Computed values

## short-circuited Cr(001)/PbTiO3(001)/Cr(001) capacitor with a tetragonal P4mm film, 16 cation planes thick, ending in TiO2 below and PbO above, bcc Cr strained to fit the film, abrupt single-domain model, polarized toward the top interface
LDA on r2SCAN+rVV10 geometries results
remark: not checked against measurements; carriers spilled into the film in r2SCAN+rVV10, so barriers and fields reflect a pinned band edge, not the interface
out-of-plane electric field in the film (negative if it opposes the polarization): -1.1 MV/cm

## shorted capacitor of tetragonal (P4mm) PbZr0.5Ti0.5O3 (001) between Ru(0001) electrodes, 11 cation planes thick, ending in (Zr,Ti)O2, ordered alloy, hcp Ru strained to fit the film, abrupt single-domain model
TASK on r2SCAN+rVV10 geometries results
remark: not checked against measurements
out-of-plane electric field in the film (negative if it opposes the polarization): -1.6 MV/cm

## orthorhombic (Pca2_1) HfO2(111) ferroelectric capacitor with Ru(0001) electrodes at zero bias, 6 cation planes thick, hcp Ru strained to fit the film, abrupt single-domain model, polarization counted from cubic fluorite, with 1/2 N added for each outermost cation at its top interface, polarized toward the top interface
RPBE on r2SCAN+rVV10 geometries results
remark: not checked against measurements
out-of-plane electric field in the film (negative if it opposes the polarization): 2.2 MV/cm

## short-circuited IrO2(100)/Pca2_1-Hf0.5Zr0.5O2(001)/IrO2(100) heterostructure with each electrode terminated by its O plane, 8 cation planes thick, ordered alloy, rutile IrO2 strained to fit the film, abrupt single-domain model, polarization counted from cubic fluorite, with 1/2 O removed and 1/2 F added for each outermost cation at its top interface, polarized toward the top interface
RPBE on r2SCAN+rVV10 geometries results
remark: not checked against measurements; an electrode reconstructed; the film became distorted at an interface
out-of-plane electric field in the film (negative if it opposes the polarization): -9.1 MV/cm